Calculated properties

According to PW91, a nanosheet of Mg2Sb2Se3S3 (remark: doubtful: it includes the strain energy of another functional's geometry) has a mixing enthalpy ΔH_mix with respect to MgSbSe3 and MgSbS3 in the same 2D structure of 0.731 meV/atom. At the GGA-PBE level, a nanosheet of Mg2Sb2SeS5 (remark: doubtful: the cell and its end members may not have kept one structure) shows a mixing enthalpy ΔH_mix with respect to MgSbSe3 and MgSbS3 in the same 2D structure of 0.081 meV/atom.